First-principles data

At the r²SCAN level, a Ga atom (bonded to 4 O; 3.26 Å from the defect) at interstitial H (charge -1; as H on metal; nearest metals Zn at 1.7 Å, Ga at 1.7 Å, Zn at 2.5 Å, Ga at 2.9 Å and Ga at 3.1 Å) in amorphous gallium-zinc oxide (5:1 Ga:Zn) (remark: not checked against measurements; a learned potential made the glass; usually not the lowest form at this charge; without the cell's charged background, about 0.2 eV higher per unit of positive charge; with the core hole its sign may differ) shows an initial-state ΔBE(Ga 1s) vs. the Ga mean in the defect-free film of 0.27 eV and a Ga 1s binding energy shift without final-state effects, relative to the same atom in the absence of the defect of 0.12 eV. According to harmonic transition-state theory on r²SCAN+rVV10//rev-vdW-DF2, Cl transfer to the surface (SiH2Cl2* → SiH2Cl* + Cl*) on the Si-terminated TaSi2(10-12) slab with a preadsorbed I layer of 6.5 atoms nm⁻² (surface cell area 1.53 nm²) (remark: the same calculation in rev-vdW-DF2 missed its lab check on clean surfaces' barriers; the surface itself rearranges; an adsorbed state may be short-lived; the layer rearranges into a higher form than its reference, and a lower one may exist; the search may have missed a lower arrangement of the layer) has a log10 of the backward rate constant in site⁻¹ s⁻¹ at 300 °C and unit coverages of 5.4.